Calculated properties

Crystal, Case, Theory, Remark, Density of states within about 0.2 eV of the Fermi level [states/eV per atom], Spin polarisation near the Fermi level [%], Largest spin moment on one atom [μB], measured
D019 Mn3Ga, under 4 GPa, r²SCAN, not the ground state, 0.768, -56.04, 3.464, "Mn3Ga (D0_19, P63/mmc) at ambient pressure: ordered moment = 2.4 μB (for Mn)"